First-principles data

With MACE-MPA-0 (machine-learned potential), we obtain for La2RuAlO6 (Fm-3m, cubic) an isotropic aggregate VP of 6.229 km s⁻¹, a transverse elastic wave velocity in the polycrystal of 2.933 km s⁻¹ and a θD from elastic constants of 430.8 K.